Simulation summary

Q: What does WC give for BaCaAl4O8 [Pm] (remark: doubtful: it includes the strain energy of another functional's geometry)?
A: The mixing enthalpy with respect to P21/m CaAl2O4 and P21/m BaAl2O4 is 36.09 meV/atom.

Task: estimate the HSE06 hybrid DFT result for the (1 0 1) surface of Ti2Ag [I4/mmm, #139] (thickness t = 14.1 Å).
Answer: average DOS within approximately ±0.2 eV of the Fermi level 0.529 states/eV per atom

Task: estimate the MACE-MPA-0+D3(BJ) (machine-learned potential) result for HfZrS2Te2 [P2/m, #10].
Answer: bulk modulus B0 28 GPa

Task: estimate the HSE06+D3(BJ) result for a 2D sheet of PtSSe [P-3m1, #164] (4-layer slab).
Answer: computed band-gap energy 0.62 eV

Task: estimate the HSE06 hybrid DFT result for a neutral missing Ba atom (V_Ba) in BaMg4Pd [Pmma, #51] (24-atom host supercell, chemical potentials taken from the elemental phases) (remark: doubtful: it includes the strain energy of another functional's geometry).
Answer: E_form 2.09 eV

Q: What does DFT (PBEsol) give for the (11-20) surface of CaAg2Ga [R-3m, #166] (thickness t = 11.3 Å)?
A: The E_vac − EF is 3.89 eV.

Q: What does r2SCAN meta-GGA give for P on the C site (P_C) in ScZrSnC [P-6m2, #187] (1 out of 8)?
A: The ΔE_sub is -0.48 eV.

Task: estimate the rMS-RPBEl result for Bi on the Hg site (Bi_Hg) (next to 4 Te) in Hg2Zn5Se2Te5 [P1, #1] (1 out of 4) (remark: doubtful: it includes the strain energy of another functional's geometry).
Answer: ΔE_sub 1.56 eV

Task: estimate the HSE06 hybrid DFT result for the (100) surface of CaTiF6 [C2/m] (12.3 Å film).
Answer: surface energy σ 0.30 J/m2

Q: What does HSE06 hybrid DFT give for Ti3W [Cmcm]?
A: The average DOS within approximately ±0.2 eV of the Fermi level is 0.969 states/eV per atom.

Q: What does r2SCAN meta-GGA give for Li on the Pd site (Li_Pd) (8-fold site) in Sr2CaPd3Sb4 [C222, #21] (1 out of 9)?
A: The ΔE_sub is -0.35 eV.

Task: estimate the MS1 result for the (1 1 0) surface of VWMoRu [F-43m, #216] (thickness t = 4.3 Å) (remark: doubtful: it includes the strain energy of another functional's geometry).
Answer: surface energy σ 2.85 J/m2